Simulation summary

| formula | symmetry | case | theory | remark | result |
|---|---|---|---|---|---|
| (101)-oriented alpha-cristobalite SiO₂ with a silanol number of 4.9 OH/nm2 (all single silanols) | - | reaction O-Si(SiCl3)Cl2* + H2 → O-SiH(SiCl3)Cl* + HCl (co-reactant's ligand exchange; following O-H* + Si2Cl6 → O-Si(SiCl3)Cl2* + HCl; the grafted Si is bonded to one O of the surface; SiCl3 = trichlorosilyl), simulation box cross-sectional area: 1.63 nm2 | HSE06-D3(BJ)//r2SCAN+rVV10 with a CCSD(T) cluster correction | not checked against measurements | reactant Ead (negative for exothermic adsorption) -0.08 eV; reaction energy with reactants and products at infinite separation 0.92 eV; energy change on going from infinitely separated reactants to surface-bound products, before any desorb 0.69 eV; volatile by-product desorption energy 0.23 eV |
| ordered Mg₀.₇₅Cd₀.₂₅Te | P-43m | Ca_{Cd} center, ordered phase of the alloy, optimal growth conditions for incorporation, chemical potentials of -2.79 eV (Ca) and 0 eV (Cd) relative to their elemental references | r2SCAN+rVV10 with HSE06 band edges | not checked against measurements | ΔEf(q = +2) with the Fermi energy at the VBM 1.69 eV; ΔEf(q = 0) with the Fermi energy at the VBM 0.86 eV; ΔHf (EF = E_VBM + Eg/2) 0.86 eV |
| second transition state in the aqueous cleavage of the Si-H bond of SiH(SiH3)(OH)-H (a cluster model of silicon) by HF2⁻ | - | 3 further explicit waters, etchant at 1 mol/L, associative path; at this point: Si-H breaks and H transfer | ωB97M-V/SMD//B3LYP-D4 | - | Wiberg index of the scissile Si–H bond to the leaving group 0.39; IAO-derived charge of the silicon center 1.14 e; charge of the departing H atom in the intrinsic atomic orbital basis -0.32 e |
| adsorbate-free Ti (0001) facet | - | O atom (in CHO2; bonded to C, and to 3 Ti of the surface; one of 2 alike) of reacted HCOOH (split into CHO2 (on Ti) and H (on Ti)), adsorbed at a surface density of 0.84 × 10¹⁴ per cm² | r2SCAN+rVV10 | other products may be lower | oxygen–carbon bond length 1.42 Å; minimum O–Ti bond distance to the substrate 1.99 Å; longest O–Ti(surf) bond length 2.20 Å; vertical distance above the highest heavy atom of the adsorbate-free surface 1.3 Å |
| amorphous indium gallium zinc oxide with an atomic ratio of In:Ga:Zn = 1:2:1 | - | Zn atom (bonded to 4 O at 1.94 to 2.01 Å), defect-free, melt-quenched sample 5 | HSE06 on r2SCAN geometries | such values missed their lab check; a learned potential made the glass; the sign means little, as η is near 1 | ⁶⁷Zn quadrupole coupling constant (C_Q) -17.5 MHz |
| α-Al₂O₃ | - | Y_{Al}-Y_{Al}, charge -1, spin 1/2, about C1 symmetry, nucleus: Y with 7 O at 2.09 to 3.02 Å, part of the defect, 3.25 Å from the atom with the most spin | HSE06 hybrid DFT | - | spin density integrated over the atom's Voronoi cell 0.257 electrons; s-orbital spin population in the atom's PAW sphere 0.010 electrons; p-projected spin magnetization within the atom's PAW sphere 0.026 electrons; integrated d spin density inside the atomic PAW sphere 0.259 electrons; f-orbital spin population in the atom's PAW sphere 0.010 electrons |
| a-InGaZnO₄ surface at a coverage of 6.9 OH/nm² | - | band of the wag of SiH2 bonded to N and O (one mode per cell) at the reacting site before the step O-SiH2(NHtBu)* + H2O → O-SiH2(OH)* + tBuNH2 (earlier: SiH2(NHtBu)2 binds at O-H and loses NHtBu as tBuNH2), computational cell 1.2 nm² in area | rev-vdW-DF2 | such values missed their lab check in r2SCAN+rVV10; one small patch, and a learned potential made the glass | ω_harm 883 cm^-1 |
| a-Ga-Zn-O (cation ratio Ga:Zn = 1:1) | - | O atom (neighbours Ga at 1.80 Å (which has 4 O), Ga at 1.84 Å (4 O), Zn at 1.96 Å (4 O)), undefected host, quenched structure no. 5, broadening width 1 eV, energies corrected to reproduce the experimental peak in ZnO | r2SCAN with a full core hole | such values missed their lab check; a learned potential made the glass | rising-edge energy at 0.25 Mb in the O K-edge absorption spectrum 532.62 eV; O K-edge XAS centroid (528–548 eV) 539.02 eV; O K-edge NEXAFS peak position (1st of 2) 536.3 eV; position of the 2nd of 2 oxygen K-edge absorption peaks 540.2 eV |